Zn₂Sn₂As₃Sb in No. 5 by mBJ → CBM effective mass 0.05 m_e
thallium mononitrate in No. 160 by rMS-RPBEl → CBM effective mass 1.60 m_e
InScGaB₂N₅ in No. 8 by DFT-r2SCAN → CBM effective mass 0.49 m_e
Rb₂SeBr₄I₂ in No. 12 by BEEF-vdW (remark: doubtful) → CBM effective mass 0.45 m_e
KBrCl₂ in No. 166 by DFT-r2SCAN → CBM effective mass 1.21 m_e
Mg₂ScNbO₆ in No. 146 by MVS (remark: doubtful) → CBM effective mass 2.26 m_e
KTlH2I4 in I422 by DFT-HSE06 (remark: doubtful) → CBM effective mass 0.38 m_e
InGa₂Al₂As₅ in No. 119 by DFT-PBEsol → CBM effective mass 0.05 m_e
V₂CdCl₆ in No. 12 by DFT (LDA) (remark: not the ground state) → CBM effective mass 0.54 m_e
AsSI in P21/m by rVV10 → CBM effective mass 0.22 m_e
LiTaN₂ in No. 166 by DFT-r2SCAN → CBM effective mass 0.53 m_e
CsAgO2 in Pmmm by DFT (LDA) → CBM effective mass 0.69 m_e
CuNCO in No. 11 by MGGAC → CBM effective mass 1.27 m_e
ScHOSe in No. 11 by DFT-PBEsol → CBM effective mass 1.16 m_e
Bi₃SbO₂S₄ in No. 8 by r2SCAN+D3(BJ)-ATM → CBM effective mass 0.43 m_e
Li₂TeIBr₅ in No. 8 by r2SCAN+D3(BJ) (remark: doubtful) → CBM effective mass 0.54 m_e
YScInN₃ in No. 156 by DFT (LDA) → CBM effective mass 0.46 m_e
KNaSrSn in F-43m by AM05 → CBM effective mass 0.08 m_e
PbMg4Se5 in Imm2 by GLLB-SC → CBM effective mass 0.76 m_e
Na2AgPO4 in I-42m by r2SCAN+D3(BJ)-ATM → CBM effective mass 0.47 m_e
CsTlSnCl₅Br in No. 44 by DFT (LDA) → CBM effective mass 0.35 m_e
Na₃AuI₂ in No. 139 by DFT-PBEsol → CBM effective mass 0.61 m_e
Sn₃SiO₈ in No. 5 by DFT-r2SCAN → CBM effective mass 0.59 m_e
AgCa₂Br₅ in No. 15 by DFT (LDA) → CBM effective mass 0.30 m_e